Simulation summary

DFT (r2SCAN) gives bcc Mo Σ5 (210)[001] symmetrical tilt grain boundary with Sb impurity (on the most open Mo site of the GB, 1 solute/0.89 nm²) (remark: this method missed its lab check) an E_seg relative to a substitutional site in bulk Mo (negative if bound) of -0.77 eV.